r2SCAN+rVV10 gives a neutral S vacancy in 1T-TiS2 (P-3m1) (S-rich) a defect formation enthalpy ΔH_f of 1.82 eV.
DFT (r2SCAN) gives a V_Cr[0] center in CuAl2-type Cr2B (chromium-rich environment) a defect formation enthalpy ΔH_f of 2.96 eV.
r2SCAN+U gives a v_O[0] center in low-temperature V3O5 (at (0.42, 0.15, 0.86), Wyckoff 4g, in the O-rich regime) a defect formation enthalpy ΔH_f of 5.17 eV.
DFT (r2SCAN) predicts that a V_Y[0] center in L21 InAu2Y (yttrium-rich environment) has a defect formation enthalpy ΔH_f of 2.86 eV.
DFT (r2SCAN) gives a V_Sr[0] center in monoclinic SrBa3N2F2 (No. 8) (strontium-rich environment) a defect formation enthalpy ΔH_f of 3.85 eV.
DFT (r2SCAN) predicts that a V_Sc[0] center in monoclinic ScY5N6 (No. 12) (scandium-rich environment) has a defect formation enthalpy ΔH_f of 8.78 eV.
r2SCAN+rVV10 gives a V_Te[0] center in orthorhombic Ni2TaTe2 (No. 62) (Te-rich growth conditions, 4c site at fractional coordinates (0.09, 0.25, 0.89)) a defect formation enthalpy ΔH_f of 2.21 eV.
DFT (r2SCAN) gives a neutral N vacancy in Ti2ZnN (P63/mmc) (N-rich) a defect formation enthalpy ΔH_f of 5.03 eV.
DFT (r2SCAN) predicts that a V_Ni[0] center in orthorhombic Ni3Sb (No. 59) (Wyckoff 2a, (x, y, z) = (0.25, 0.25, 0.18), Ni-rich chemical potentials) has a defect formation enthalpy ΔH_f of 0.18 eV.
DFT (r2SCAN) gives a V_Na[0] center in tetragonal MgNaAs (No. 129) (sodium-rich environment) a defect formation enthalpy ΔH_f of 2.01 eV.
DFT (r2SCAN) predicts that a V_O[0] center in orthorhombic TiIn2O5 (No. 62) (O-rich growth conditions, 4c site at fractional coordinates (0.35, 0.25, 0.5)) has a defect formation enthalpy ΔH_f of 4.55 eV.
DFT (r2SCAN) gives a neutral Mg vacancy in antifluorite Mg2Sn (Fm-3m) (Mg-rich) a defect formation enthalpy ΔH_f of 1.01 eV.
DFT (r2SCAN) predicts that a V_Pb[0] center in cubic PbMgPrLa (No. 216) (lead-rich environment) has a defect formation enthalpy ΔH_f of 2.58 eV.
DFT (r2SCAN) predicts that a V_Ni[0] center in hexagonal SnNi5La (No. 194) (Wyckoff position 2d (1/3, 2/3, 0.75), Ni-rich conditions) has a defect formation enthalpy ΔH_f of 0.26 eV.
r2SCAN+rVV10 gives a neutral Hg vacancy in MgHgSe2 (R3m) (Hg-rich) a defect formation enthalpy ΔH_f of 2.25 eV.
DFT (r2SCAN) predicts that a V_Mg[0] center in tetragonal GaRh5Mg2B2 (No. 127) (magnesium-rich environment) has a defect formation enthalpy ΔH_f of 2.94 eV.
DFT (r2SCAN) gives a V_O[0] center in monoclinic Cu5SnO10B2 (No. 14) (Wyckoff 4e, x = 0.09, y = 0.11, z = 0.41, oxygen-rich growth conditions) a defect formation enthalpy ΔH_f of 3.11 eV.
r2SCAN+rVV10 gives a V_Te[0] center in rhombohedral Dy3NdK4Te8 (No. 166) (Te-rich environment, lattice site 18h, frac. coords 0.16 0.84 0.1) a defect formation enthalpy ΔH_f of 4.33 eV.
DFT (r2SCAN) predicts that a V_O[0] center in cubic TaSr6O8 (No. 225) (Wyckoff 24e, x = 0.2, y = 0, z = 0, oxygen-rich growth conditions) has a defect formation enthalpy ΔH_f of 6.55 eV.
DFT (r2SCAN) predicts that a neutral Mg vacancy in Mg3MoO6 (R3) (site 3a at 0 0 0, Mg-rich) has a defect formation enthalpy ΔH_f of 8.19 eV.
DFT (r2SCAN) predicts that a neutral Ca vacancy in Ca4PtO6 (R-3c) (site 6a at 0 0 0.25, Ca-rich) has a defect formation enthalpy ΔH_f of 7.08 eV.
DFT (r2SCAN) gives a V_Y[0] center in hexagonal PtY2Si3 (No. 191) (Wyckoff 1a, (x, y, z) = (0, 0, 0), Y-rich chemical potentials) a defect formation enthalpy ΔH_f of 4.09 eV.
DFT (r2SCAN) gives a neutral Ga vacancy in Pr2NiGa12 (P4/nbm) (site 4g at 0.25 0.25 0.34, Ga-rich) a defect formation enthalpy ΔH_f of 0.60 eV.
r2SCAN+rVV10 predicts that a neutral Ga vacancy in Ga7AlSb8 (F-43m) (site 4a at 0 0 0, Ga-rich) has a defect formation enthalpy ΔH_f of 2.17 eV.